Calculated properties

formula & symmetry & functional & result \\
\hline
Pd$_3$Pt$_4$Zr$_2$ & C2/m & r2SCAN & plasma frequency 3.23 eV; rms Fermi velocity 3.51 ×10⁵ m/s; resistivity times mean free path 18.8 ×10⁻¹⁶ Ω m²; lowest plasma frequency 2.91 eV; highest plasma frequency 3.51 eV; resistivity times mean free path along best axis 16.4 ×10⁻¹⁶ Ω m² \\
V2Cr3 & I4/mmm & r2SCAN & plasma frequency 4.91 eV; rms Fermi velocity 3.90 ×10⁵ m/s; resistivity times mean free path 8.70 ×10⁻¹⁶ Ω m²; lowest plasma frequency 3.33 eV; highest plasma frequency 5.54 eV; resistivity times mean free path along best axis 6.75 ×10⁻¹⁶ Ω m² \\
Ba$_2$In$_4$Sr$_3$ & P$\bar{3}$m1 & r2SCAN & plasma frequency 2.59 eV; rms Fermi velocity 3.98 ×10⁵ m/s; resistivity times mean free path 30.8 ×10⁻¹⁶ Ω m²; lowest plasma frequency 2.13 eV; highest plasma frequency 3.34 eV; resistivity times mean free path along best axis 19.6 ×10⁻¹⁶ Ω m² \\
GaNb$_2$Rh & Pmmm & r2SCAN & plasma frequency 5.72 eV; rms Fermi velocity 5.98 ×10⁵ m/s; resistivity times mean free path 9.89 ×10⁻¹⁶ Ω m²; lowest plasma frequency 5.25 eV; highest plasma frequency 6.27 eV; resistivity times mean free path along best axis 8.83 ×10⁻¹⁶ Ω m² \\
Al$_3$IrRh$_2$Zr$_3$ & P$\bar{6}$2m & r2SCAN & plasma frequency 3.61 eV; rms Fermi velocity 3.72 ×10⁵ m/s; resistivity times mean free path 15.3 ×10⁻¹⁶ Ω m²; lowest plasma frequency 2.75 eV; highest plasma frequency 4.90 eV; resistivity times mean free path along best axis 9.17 ×10⁻¹⁶ Ω m² \\
Ag$_4$Pd$_3$ & C2/m & r2SCAN & plasma frequency 5.91 eV; rms Fermi velocity 7.10 ×10⁵ m/s; resistivity times mean free path 11.1 ×10⁻¹⁶ Ω m²; lowest plasma frequency 5.44 eV; highest plasma frequency 6.53 eV; resistivity times mean free path along best axis 8.32 ×10⁻¹⁶ Ω m² \\
CuZn3 & P63/mmc & r2SCAN & plasma frequency 9.08 eV; rms Fermi velocity 14.1 ×10⁵ m/s; resistivity times mean free path 8.58 ×10⁻¹⁶ Ω m²; lowest plasma frequency 8.95 eV; highest plasma frequency 9.15 eV; resistivity times mean free path along best axis 8.49 ×10⁻¹⁶ Ω m² \\
C$_4$Ni$_{13}$Tm$_4$ & Cmmm & r2SCAN & plasma frequency 2.04 eV; rms Fermi velocity 2.02 ×10⁵ m/s; resistivity times mean free path 26.7 ×10⁻¹⁶ Ω m²; lowest plasma frequency 1.82 eV; highest plasma frequency 2.15 eV; resistivity times mean free path along best axis 24.3 ×10⁻¹⁶ Ω m² \\
TiV4Ga & Cmmm & r2SCAN & plasma frequency 2.09 eV; rms Fermi velocity 1.96 ×10⁵ m/s; resistivity times mean free path 22.8 ×10⁻¹⁶ Ω m²; lowest plasma frequency 1.91 eV; highest plasma frequency 2.28 eV; resistivity times mean free path along best axis 18.6 ×10⁻¹⁶ Ω m² \\
Ba2CaZn3Ge4 & P-4m2 & r2SCAN & plasma frequency 3.81 eV; rms Fermi velocity 6.22 ×10⁵ m/s; resistivity times mean free path 25.6 ×10⁻¹⁶ Ω m²; lowest plasma frequency 1.02 eV; highest plasma frequency 4.61 eV; resistivity times mean free path along best axis 17.8 ×10⁻¹⁶ Ω m² \\
Ca$_2$InNi$_2$ & C2/c & r2SCAN & plasma frequency 2.76 eV; rms Fermi velocity 3.30 ×10⁵ m/s; resistivity times mean free path 24.0 ×10⁻¹⁶ Ω m²; lowest plasma frequency 2.36 eV; highest plasma frequency 3.34 eV; resistivity times mean free path along best axis 18.8 ×10⁻¹⁶ Ω m² \\
GeMn$_4$Se$_8$ & F$\bar{4}$3m & r2SCAN & plasma frequency 2.51 eV; rms Fermi velocity 3.94 ×10⁵ m/s; resistivity times mean free path 33.2 ×10⁻¹⁶ Ω m²; spin polarisation of current 29 % \\
MnCrTe4 & P2/m & r²SCAN+rVV10 & plasma frequency 2.88 eV; rms Fermi velocity 5.11 ×10⁵ m/s; resistivity times mean free path 31.3 ×10⁻¹⁶ Ω m²; lowest plasma frequency 2.05 eV; highest plasma frequency 3.40 eV; resistivity times mean free path along best axis 22.6 ×10⁻¹⁶ Ω m² \\
Mg2GaAl & P4/mmm & r2SCAN & plasma frequency 9.20 eV; rms Fermi velocity 13.0 ×10⁵ m/s; resistivity times mean free path 7.81 ×10⁻¹⁶ Ω m²; lowest plasma frequency 8.57 eV; highest plasma frequency 9.49 eV; resistivity times mean free path along best axis 7.37 ×10⁻¹⁶ Ω m² \\
V4W2Zn3C3 & C2/c & r2SCAN & plasma frequency 2.97 eV; rms Fermi velocity 3.19 ×10⁵ m/s; resistivity times mean free path 19.1 ×10⁻¹⁶ Ω m²; lowest plasma frequency 2.34 eV; highest plasma frequency 3.27 eV; resistivity times mean free path along best axis 16.1 ×10⁻¹⁶ Ω m² \\
InPtZn & F$\bar{4}$3m & r2SCAN & plasma frequency 7.98 eV; rms Fermi velocity 11.2 ×10⁵ m/s; resistivity times mean free path 8.99 ×10⁻¹⁶ Ω m² \\
Al$_2$Fe$_9$V & P4/mmm & r2SCAN & plasma frequency 3.19 eV; rms Fermi velocity 3.35 ×10⁵ m/s; resistivity times mean free path 19.2 ×10⁻¹⁶ Ω m²; lowest plasma frequency 2.72 eV; highest plasma frequency 3.40 eV; resistivity times mean free path along best axis 17.0 ×10⁻¹⁶ Ω m² \\
AlLa$_2$Mg$_3$Pd$_2$ & Cm & r2SCAN & plasma frequency 2.85 eV; rms Fermi velocity 3.82 ×10⁵ m/s; resistivity times mean free path 24.8 ×10⁻¹⁶ Ω m²; lowest plasma frequency 2.20 eV; highest plasma frequency 3.68 eV; resistivity times mean free path along best axis 16.3 ×10⁻¹⁶ Ω m² \\
BaBiSn & Cmcm & r²SCAN+rVV10 & plasma frequency 3.39 eV; rms Fermi velocity 6.30 ×10⁵ m/s; resistivity times mean free path 31.7 ×10⁻¹⁶ Ω m²; lowest plasma frequency 1.76 eV; highest plasma frequency 4.70 eV; resistivity times mean free path along best axis 18.3 ×10⁻¹⁶ Ω m² \\
CaNi$_5$Zn$_7$ & Imm2 & r2SCAN & plasma frequency 4.37 eV; rms Fermi velocity 5.11 ×10⁵ m/s; resistivity times mean free path 14.1 ×10⁻¹⁶ Ω m²; lowest plasma frequency 2.91 eV; highest plasma frequency 5.55 eV; resistivity times mean free path along best axis 9.16 ×10⁻¹⁶ Ω m² \\
In$_2$SrZn & Cmcm & r2SCAN & plasma frequency 4.32 eV; rms Fermi velocity 7.53 ×10⁵ m/s; resistivity times mean free path 21.0 ×10⁻¹⁶ Ω m²; lowest plasma frequency 4.13 eV; highest plasma frequency 4.45 eV; resistivity times mean free path along best axis 20.1 ×10⁻¹⁶ Ω m² \\
CLa$_3$Te$_2$ & C2/c & r²SCAN+rVV10 & plasma frequency 2.54 eV; rms Fermi velocity 4.09 ×10⁵ m/s; resistivity times mean free path 32.3 ×10⁻¹⁶ Ω m²; lowest plasma frequency 2.18 eV; highest plasma frequency 2.71 eV; resistivity times mean free path along best axis 29.0 ×10⁻¹⁶ Ω m² \\
TlNiMnSe3 & P21/m & r2SCAN & plasma frequency 1.87 eV; rms Fermi velocity 2.61 ×10⁵ m/s; resistivity times mean free path 40.1 ×10⁻¹⁶ Ω m²; lowest plasma frequency 1.05 eV; highest plasma frequency 2.65 eV; resistivity times mean free path along best axis 22.2 ×10⁻¹⁶ Ω m² \\
Mo$_5$Ta$_3$ & P2/m & r2SCAN & plasma frequency 5.99 eV; rms Fermi velocity 6.78 ×10⁵ m/s; resistivity times mean free path 10.1 ×10⁻¹⁶ Ω m²; lowest plasma frequency 5.58 eV; highest plasma frequency 6.36 eV; resistivity times mean free path along best axis 8.75 ×10⁻¹⁶ Ω m² \\
GaInPt$_5$ & P4/mmm & r2SCAN & plasma frequency 5.37 eV; rms Fermi velocity 5.38 ×10⁵ m/s; resistivity times mean free path 10.6 ×10⁻¹⁶ Ω m²; lowest plasma frequency 4.68 eV; highest plasma frequency 5.68 eV; resistivity times mean free path along best axis 10.0 ×10⁻¹⁶ Ω m² \\
C$_2$CsK$_2$O$_6$ & C2/m & r2SCAN & plasma frequency 0.69 eV; rms Fermi velocity 0.69 ×10⁵ m/s; resistivity times mean free path 76.1 ×10⁻¹⁶ Ω m²; lowest plasma frequency 0.23 eV; highest plasma frequency 1.08 eV; resistivity times mean free path along best axis 31.9 ×10⁻¹⁶ Ω m² \\
HfIn$_6$La & P4/mmm & r2SCAN & plasma frequency 5.01 eV; rms Fermi velocity 7.70 ×10⁵ m/s; resistivity times mean free path 16.7 ×10⁻¹⁶ Ω m²; lowest plasma frequency 4.88 eV; highest plasma frequency 5.07 eV; resistivity times mean free path along best axis 16.0 ×10⁻¹⁶ Ω m² \\
CuFe$_2$Y$_5$ & I4/mcm & r2SCAN & plasma frequency 1.74 eV; rms Fermi velocity 1.86 ×10⁵ m/s; resistivity times mean free path 33.3 ×10⁻¹⁶ Ω m²; lowest plasma frequency 1.55 eV; highest plasma frequency 1.83 eV; resistivity times mean free path along best axis 30.5 ×10⁻¹⁶ Ω m² \\
HfNi2Pd & P4/mmm & r2SCAN & plasma frequency 2.55 eV; rms Fermi velocity 3.90 ×10⁵ m/s; resistivity times mean free path 45.6 ×10⁻¹⁶ Ω m²; lowest plasma frequency 2.22 eV; highest plasma frequency 2.70 eV; resistivity times mean free path along best axis 39.5 ×10⁻¹⁶ Ω m² \\
Rh$_2$SbSc & P4/mmm & r2SCAN & plasma frequency 5.23 eV; rms Fermi velocity 4.90 ×10⁵ m/s; resistivity times mean free path 9.63 ×10⁻¹⁶ Ω m²; lowest plasma frequency 3.87 eV; highest plasma frequency 7.22 eV; resistivity times mean free path along best axis 5.58 ×10⁻¹⁶ Ω m² \\
Y4As3Se & I4/mmm & r2SCAN & plasma frequency 3.81 eV; rms Fermi velocity 8.11 ×10⁵ m/s; resistivity times mean free path 27.6 ×10⁻¹⁶ Ω m²; lowest plasma frequency 3.67 eV; highest plasma frequency 3.88 eV; resistivity times mean free path along best axis 26.4 ×10⁻¹⁶ Ω m² \\
MnNb$_2$Rh$_3$ & Cmmm & r2SCAN & plasma frequency 4.80 eV; rms Fermi velocity 4.97 ×10⁵ m/s; resistivity times mean free path 11.4 ×10⁻¹⁶ Ω m²; lowest plasma frequency 4.23 eV; highest plasma frequency 5.23 eV; resistivity times mean free path along best axis 9.59 ×10⁻¹⁶ Ω m² \\